Simulation summary

HSE06 predicts that Ti8Sn15TeO48 (Cm) has a formation enthalpy of -2.10 eV per atom.

r2SCAN+rVV10 gives rhombohedral Sb4Te2Se (R-3m, rhombohedral) a minimum site-exchange energy of two unlike atoms of 0.34 eV.

r2SCAN+U predicts that monoclinic HfV3O9 (Cc, monoclinic) (remark: the magnetic order is undecided) has a magnetization M of 0.08 Bohr magnetons per atom.

r2SCAN predicts that triclinic CeHf7O16 (P1, triclinic) has a formation enthalpy of -3.75 eV per atom.

r2SCAN+U gives a neutral O monovacancy in Y3Fe3Sc2O12 garnet a net moment change per monovacancy (ΔM_vac) of 0.00 μB.

r2SCAN predicts that trigonal Rh2Ti2V2N3 (P-3m1, trigonal) has a theoretical density of 7.57 g/cm³, an energy above the convex hull of competing phases of 94 meV/atom, an atomisation energy per atom of 6.10 eV per atom and a DOS at EF of 0.59 per eV per atom.

r2SCAN gives monoclinic Ba24(BO3)8P7F (Cm, monoclinic) a computed electronic band gap of 0.58 eV.

r2SCAN predicts that CoMn4N4 (I4/m) has a formation enthalpy of -0.45 eV per atom.

r2SCAN+rVV10 gives orthorhombic YBiS3 (Pnma, orthorhombic) a volume per atom of 25.0 Å^3/atom.

HSE06 predicts that Si-wadeite (K2Si4O9) has a computed Eg (direct) of 7.07 eV.

r2SCAN predicts that orthorhombic WRe2Co (Cmcm, orthorhombic) (remark: the magnetic order is undecided) has a largest local moment of 1.11 μB, a Js of 0.20 T, an absolute value of the spin polarization at EF of 24 % and an energetic preference for ferromagnetism over the lowest-lying alternative ordering of 3 meV per magnetic atom.

r2SCAN+rVV10 gives BaSr2Mg6N6 (P-31m) a theoretical density of 4.08 g/cm³, an energy above the convex hull of competing phases of 35 meV/atom and an atomisation energy per atom of 3.93 eV per atom.

r2SCAN predicts that hexagonal Li3La2As3 (11-21) (P6_3/mcm, hexagonal) (remark: on (11−21), N next to La and Li, H to As) has a DFT-r2SCAN energy of side-by-side NH3 dissociation products of -0.52 eV.

band alignment (HSE06, as a correction to r2SCAN) predicts that the (001) surface of SrHfO3 (Pnma) (against: GaN) (remark: from the mean of two faces 1.7 eV apart; about 1.7 eV more on a face of like energy) has a HSE06 limiting barrier height from GaN at the most stable surface of -0.50 eV.

r2SCAN+rVV10 gives the (0001) surface of K2Sr8Te9 (R-3m) an electron affinity (semilocal DFT) of -0.64 eV and a semilocal IP of 1.48 eV.

r2SCAN gives tetragonal Li2O (100) (P4_2/mnm, tetragonal) a surface energy per unit area of 0.94 J/m2.